Calculated properties

r2SCAN meta-GGA gives B₂PN [I4̄2d] a ρ_calc of 3.216 g/cc, a mean nearest-neighbor separation of 1.715 Å, a cell parameter a of 4.115 Å, a c of 8.123 Å and a mean N-site bond distance (CN = 4) of 1.644 Å. r2SCAN meta-GGA gives NbSi₅Mo₂Ru₄ [I4/mmm] a ρ_calc of 8.552 g/cc, a mean nearest-neighbor separation of 2.577 Å, a cell parameter a of 4.215 Å, a c of 18.14 Å and a mean Nb-site bond distance (CN = 8) of 2.619 Å. r2SCAN meta-GGA gives HgSe [R3m] a ρ_calc of 7.849 g/cc, a mean nearest-neighbor separation of 2.677 Å, a cell parameter a of 4.374 Å, a c of 64.26 Å and a mean Hg-site bond distance (CN = 4) of 2.678 Å. Experiment gives HgSe (tiemannite, F-43m) a density of 8.239 g/cm³ (X-ray). r2SCAN meta-GGA predicts that CdGaAsSe [R3m] has a ρ_calc of 5.471 g/cc, a mean nearest-neighbor separation of 2.503 Å, a cell parameter a of 4.116 Å, a c of 20.85 Å and a mean Ga-site bond distance (CN = 4) of 2.481 Å. r2SCAN meta-GGA predicts that In₂Al₅As₄Bi₃ [R3m] has a ρ_calc of 5.424 g/cc, a mean nearest-neighbor separation of 2.565 Å, a cell parameter a of 4.295 Å, a c of 74.23 Å and a mean Bi-site bond distance (CN = 4) of 2.753 Å. DFT (PBEsol) predicts that ZnAlGaSe4 [I-4] has a ρ_calc of 4.810 g/cc, a mean nearest-neighbor separation of 2.416 Å, a cell parameter a of 5.506 Å, a c of 10.88 Å, a mean separation ⟨d⟩ between aluminum and its 4 closest neighbors of 2.408 Å and a mean separation ⟨d⟩ between gallium and its 4 closest neighbors of 2.424 Å. r2SCAN meta-GGA predicts that Sr₂CuPbTe₄ [P2/m] has a ρ_calc of 5.859 g/cc, a mean nearest-neighbor separation of 3.039 Å, a cell parameter a of 8.177 Å, a lattice parameter b of 4.356 Å, a c of 8.208 Å and a β (conventional cell) of 112.0 deg. DFT (PBEsol) predicts that Pt₃Pd₃Ag₃In₂Si [Cmm2] has a ρ_calc of 12.94 g/cc, a mean nearest-neighbor separation of 2.623 Å, a cell parameter a of 4.582 Å, a lattice parameter b of 14.00 Å, a c of 5.945 Å and a mean Si-site bond distance (CN = 12) of 2.785 Å. r2SCAN meta-GGA predicts that Ga₄AlSb₅ [Imm2] has a ρ_calc of 5.243 g/cc, a mean nearest-neighbor separation of 2.657 Å, a cell parameter a of 4.346 Å, a lattice parameter b of 21.72 Å, a c of 6.139 Å and a mean Sb-site bond distance (CN = 4) of 2.660 Å. r2SCAN meta-GGA predicts that CsYS₂ [R3̄m] has a ρ_calc of 4.068 g/cc, a mean nearest-neighbor separation of 2.955 Å, a cell parameter a of 4.088 Å, a c of 24.19 Å and a mean Y-site bond distance (CN = 6) of 2.777 Å. r2SCAN meta-GGA gives CaY₂O₄ [Fd3̄m] a ρ_calc of 4.232 g/cc, a mean nearest-neighbor separation of 2.284 Å, a cell parameter a of 9.601 Å and a mean separation ⟨d⟩ between calcium and its 4 closest neighbors of 2.295 Å. r2SCAN meta-GGA gives Ge4PbC3 [P3m1] a ρ_calc of 6.786 g/cc, a mean nearest-neighbor separation of 1.991 Å, a cell parameter a of 3.530 Å, a c of 12.10 Å and a mean Pb-site bond distance (CN = 3) of 2.245 Å.